compound, space group, system, functional, remark, result
LaPtAuAl5, No. 44, "point defect Lu(La), substitution level 1/4", r2SCAN, -, substitution energy 1.0 eV
BiF2Cl, -, "film with its surfaces parallel to the (001) planes, ~14 Å thick, indexed on the ordered crystal's axes", PBEsol, -, lattice constant a 3.849 Å; lattice constant b 9.903 Å; mean distance to the nearest neighbour 2.459 Å; height between the outermost atoms 13.27 Å
La2Zn7Ga, No. 115, "point defect V(Zn)[0] (site 2 of 5), 30-atom simulation cell, with respect to the elemental phases", OFR2, doubtful: it includes the strain energy of another functional's geometry, defect formation energy 1.2 eV
(010) Co2Pt6Ni surface, No. 69, 11.2 Å thick, EAM (force field), -, surface energy 2.5 J/m2
BaBe2N2, No. 140, "point defect Be(i)[0], 30-atom simulation cell, with respect to the elemental phases", PBEsol, -, defect formation energy 2.5 eV
NaTi2Cl6, No. 162, "point defect O(i)[0], 27-atom simulation cell, with respect to the elemental phases", PBEsol, doubtful, defect formation energy -2.9 eV
WRu3CoSi5, P4mm, "Mn substituting for Ru (next to 1 Co, 4 Ru, 8 Si and 1 W), 1 in 12", HSE06, -, density of states within about 0.4 eV of the Fermi level 0.348 states/eV per atom
Mg3IrCu, Cmcm, "(100) surface, 4.4 Å film", r2SCAN, -, work function 3.4 eV
MnCuGa, P-62m, "(10-10) surface, 14.1 Å film", r2SCAN, -, net moment 1.3 μB/atom
Ba2Ir2SnSi, No. 99, -, HSE06, -, density of states within about 0.4 eV of the Fermi level 0.478 states/eV per atom
CaLaPt4, No. 216, "point defect Ca(La)[0], 24-atom simulation cell, with respect to the elemental phases", HSE06, doubtful: it includes the strain energy of another functional's geometry, defect formation energy 0.9 eV
LaSc2Ga4, No. 71, -, vdW-DF-C09, -, density of states within about 0.2 eV of the Fermi level 0.625 states/eV per atom
CrSb3Se8, No. 166, -, PBEsol+DMFT, -, computed band gap 0.0 eV
CuNiV2O7, Cc, -, OFR2, -, largest spin moment on one atom 1.571 μB
(100) V7Sn surface, No. 139, 6.4 Å thick, LDA, doubtful: it includes the strain energy of another functional's geometry, surface energy 2.5 J/m2
(110) Co2AgAl3 surface, No. 123, 6.0 Å thick, PBEsol, -, density of states within about 0.2 eV of the Fermi level 0.783 states/eV per atom
ZrSn3O8, No. 121, -, HSE06, -, computed band gap 3.6 eV
BaRuO4F, No. 12, "point defect V(F)[0], supercell size: 28 atoms", r2SCAN, -, mean outward shift of the defect site's first shell of neighbours 0.358 Å; largest shift of a host atom 1.398 Å
GaAl4PSb4, Imm2, "(100) surface, 8.5 Å film", HSE06, -, surface energy 0.6 J/m2
HfTl2Ga, No. 69, -, PBEsol, -, density of states within about 0.4 eV of the Fermi level 0.394 states/eV per atom; shear modulus (Hill average) 37.78 GPa; Young's modulus (Hill average) 98.58 GPa; Poisson's ratio (Hill average) 0.305; longitudinal speed of sound in a polycrystal 3.226 km/s; transverse speed of sound in a polycrystal 1.710 km/s
Th2Pd2In, No. 127, "point defect V(In)[0], 30-atom simulation cell, with respect to the elemental phases", HSE06, doubtful: it includes the strain energy of another functional's geometry, defect formation energy 2.6 eV
Te2Se, No. 160, "2D slab, 2L", r²SCAN+D3(BJ), -, hole mass (harmonic mean over directions) 0.736 m_e
SrLa2O4, Fd-3m, "P substituting for O, 1 in 16", PBEsol, doubtful: two programs disagree under PBEsol, largest spin moment on one atom 0.552 μB
VN, I41md, "Ni substituting for V, 1 in 18", r2SCAN, -, net spin moment of the cell 0.953 μB; largest spin moment on one atom 0.176 μB
Mg14GaSn, P4/mmm, "neutral Mg vacancy (site 1 of 5), 32-atom cell", PBEsol, -, density of states within about 0.4 eV of the Fermi level 0.401 states/eV per atom
Bi2O2Se, No. 139, "point defect Fe(Bi), substitution level 1/10", PBE0, -, computed widest gap near the Fermi level 1.745 eV; computed gap between filled and empty levels 1.745 eV; net spin moment of the cell 5 μB; largest spin moment on one atom 4.024 μB
LiSr2SiO4F, No. 11, "point defect Pt(Li), substitution level 1/4", MS0, doubtful, computed widest gap near the Fermi level 2.198 eV
HfPd6Ag, No. 123, "point defect Li(Pd) (next to 4 Ag and 8 Pd), substitution level 1/24", r2SCAN, -, lattice constant a 3.972 Å; lattice constant c 7.943 Å; mean distance from the doped site to its 12 nearest neighbours 2.820 Å; change in volume per atom -0.107 %
(11-20) TiTa2Ru4Al surface, No. 166, 10.9 Å thick, HISS, -, work function 4.7 eV
Nb5Ir4Pd, P4/mmm, "(101) surface, 5.6 Å film", PBEsol, -, work function 4.3 eV
CdZn3STe3, No. 38, -, PBEsol, -, energy of formation -0.5 eV/atom
Ti5V7, No. 164, -, r2SCAN, -, computed band gap 0.0 eV